DFT results

compound	space group	system	theory	result
trigonal SrAgCu2Sb2	P-3m1	La incorporated on the Sr sublattice (LaSr), 1 of 4 replaced	vdW-DF-cx	DOS within ~0.4 eV of EF 0.380 states/eV per atom
Ti3MnRh2	P4/mmm	neutral Mn vacancy, 24-atom cell	HSE06	DOS within ~0.4 eV of EF 0.504 states/eV per atom
EuGe2-type BaSi2	-	-	rVV10	DOS within ~0.4 eV of EF 0.320 states/eV per atom
orthorhombic ZrSc7Si	Fmm2	-	GGA-PBEsol	DOS within ~0.4 eV of EF 1.465 states/eV per atom; energy relative to the composition-weighted average of Sc8Si and Zr8Si in their I4/mmm forms 1.304 meV per atom
rocksalt InP	Fm-3m	Ir incorporated on the In sublattice (IrIn), 12.5% Ir doping	HSE06	DOS within ~0.4 eV of EF 0.447 states/eV per atom
rhombohedral Ti7TaC4	R3m	-	HSE06	DOS within ~0.4 eV of EF 0.357 states/eV per atom
A15-type V3Ge	-	As incorporated on the vanadium sublattice (As_V), 1 of 24 replaced	GGA-PBEsol	DOS within ~0.4 eV of EF 1.024 states/eV per atom
ScHfCo4	F-43m	-	HSE12s	DOS within ~0.4 eV of EF 0.747 states/eV per atom